Q: What does GGA-PBE give for C2 Mo1 Ta1 (space group P4/mmm, No. 123)?
A: The volume is 11 A^3/atom.